First-principles data

formula, theory, calculated band gap [eV]
TlSe-type GaInSe2, DFT (LDA), 0.0